First-principles data

compound  space group  case  method  remark  result
Fr<sub>2</sub>TlTaO<sub>4</sub>  #44  neutral Tl on the Ta site (TlTa), 32 atoms/cell  r2SCAN  -  total magnetic moment per cell 2 μ_B; largest local spin magnetic moment μ<sub>spin</sub> 0.464 μ_B
tetragonal germanium oxide  -  Mo-on-Ge substitution (MoGe), 1 out of 16  r²SCAN+D3(BJ)  -  total magnetic moment per cell 2 μ_B
InAlN<sub>2</sub>  #8  neutral In-site vacancy (VIn) (site 2 of 3), 32 atoms/cell  TASK  -  total magnetic moment per cell 3 μ_B; largest local spin magnetic moment μ<sub>spin</sub> 0.601 μ_B
AgNCO  #63  Cr-on-Ag substitution (CrAg), 12.5% Cr substitution  mTASK  -  total magnetic moment per cell 5 μ_B; largest local spin magnetic moment μ<sub>spin</sub> 4.254 μ_B
YScO<sub>4</sub>  #8  Ca-on-Y substitution (CaY), 1 out of 4  LDA  -  total magnetic moment per cell 1 μ_B; largest local spin magnetic moment μ<sub>spin</sub> 0.106 μ_B
chalcopyrite CuAlS2  I-42d  Cr substituting for Al, 1 in 10  TASK  -  total magnetic moment per cell 3.01 μ_B; largest local spin magnetic moment μ<sub>spin</sub> 3.542 μ_B
MgCd2Se3  Cm  P substituting for Se (site 2 of 6), 1 in 12  LDA  doubtful  total magnetic moment per cell 0.383 μ_B; largest local spin magnetic moment μ<sub>spin</sub> 0.075 μ_B
chalcopyrite zinc silicon arsenide  -  Ge-on-Zn substitution (GeZn), 6.25% Ge substitution  PBEsol  doubtful  total magnetic moment per cell 0.242 μ_B; largest local spin magnetic moment μ<sub>spin</sub> 0.032 μ_B
bismuth monotelluride  #164  Pt-on-Bi substitution (PtBi) (site 2 of 3), 1 out of 18  r²SCAN+D3(BJ)  doubtful: the moment doesn't fit the electron count, so bands are partly filled on this k-mesh  total magnetic moment per cell 1.221 μ_B; largest local spin magnetic moment μ<sub>spin</sub> 0.324 μ_B
CsAsH<sub>2</sub>  #8  neutral Cs-site vacancy (VCs), 48 atoms/cell  HSE06  -  total magnetic moment per cell 1 μ_B
Mo<sub>2</sub>S<sub>3</sub>Se  #187  neutral Mo self-interstitial (Mo<sub>i</sub>), 36 atoms/cell  LDA  doubtful: the moment doesn't fit the electron count, so bands are partly filled on this k-mesh  total magnetic moment per cell 0.574 μ_B; largest local spin magnetic moment μ<sub>spin</sub> 0.502 μ_B
lithia  #62  P-on-O substitution (PO), 12.5% P substitution  PBEsol  doubtful: the cell isn't fully relaxed  total magnetic moment per cell 0.941 μ_B; largest local spin magnetic moment μ<sub>spin</sub> 0.384 μ_B
CaTlBr3  -  Na substituting for Ca in a sheet, 1 in 6  PBEsol  -  total magnetic moment per cell 1 μ_B; largest local spin magnetic moment μ<sub>spin</sub> 0.235 μ_B
HoOH  #216  N-on-O substitution (NO), 12.5% N substitution  r²SCAN+SOC  doubtful  total magnetic moment per cell 30.63 μ_B; largest local spin magnetic moment μ<sub>spin</sub> 3.812 μ_B; maximum on-site orbital magnetic moment (absolute value) 0.976 μ_B
Ta<sub>2</sub>VO<sub>6</sub>  #136  Na-on-vanadium substitution (Na<sub>V</sub>), 1 out of 4  PBEsol  not the ground state  total magnetic moment per cell 8 μ_B; largest local spin magnetic moment μ<sub>spin</sub> 1.887 μ_B
TlGeVCl<sub>6</sub>  #149  Cd-on-Tl substitution (Cd<sub>Tl</sub>), 16.7% Cd substitution  r2SCAN  -  total magnetic moment per cell 13 μ_B; largest local spin magnetic moment μ<sub>spin</sub> 1.968 μ_B
V2O5  P-1  Lu substituting for V (5-fold site), 1 in 8  r²SCAN+rVV10  doubtful: the moment doesn't fit the electron count, so bands are partly filled on this k-mesh  total magnetic moment per cell 1.555 μ_B; largest local spin magnetic moment μ<sub>spin</sub> 0.893 μ_B
Al<sub>2</sub>BP<sub>2</sub>As  #119  Ge-on-B substitution (GeB), 1 out of 5  LDA  doubtful  total magnetic moment per cell 0.100 μ_B; largest local spin magnetic moment μ<sub>spin</sub> 0.013 μ_B
Mg<sub>2</sub>Zn<sub>5</sub>Te<sub>7</sub>  #44  neutral Mg-site vacancy (VMg), 28 atoms/cell  PBEsol  doubtful  total magnetic moment per cell 0.144 μ_B; largest local spin magnetic moment μ<sub>spin</sub> 0.038 μ_B
FePd<sub>8</sub>  #139  neutral Pd-site vacancy (VPd) (next to 1 Fe and 11 Pd), 27 atoms/cell  r2SCAN  doubtful  total magnetic moment per cell 17.05 μ_B
MgAuF<sub>5</sub>  #2  neutral Au on the Mg site (AuMg), 28 atoms/cell  r2SCAN  -  total magnetic moment per cell 1 μ_B; largest local spin magnetic moment μ<sub>spin</sub> 0.551 μ_B
Ga<sub>2</sub>PAs  #115  neutral Ga-site vacancy (VGa) (next to 4 P), 32 atoms/cell  r2SCAN  doubtful  total magnetic moment per cell 0.186 μ_B; largest local spin magnetic moment μ<sub>spin</sub> 0.022 μ_B
stishovite (SiO2)  P42/mnm  Na substituting for Si, 12.5% Na  mBJ  -  total magnetic moment per cell 3 μ_B; largest local spin magnetic moment μ<sub>spin</sub> 0.476 μ_B
Ag<sub>2</sub>SiS<sub>3</sub>  #9  Zn-on-Ag substitution (ZnAg) (site 1 of 2), 1 out of 12  PBEsol  doubtful: the moment doesn't fit the electron count, so bands are partly filled on this k-mesh  total magnetic moment per cell 0.889 μ_B; largest local spin magnetic moment μ<sub>spin</sub> 0.169 μ_B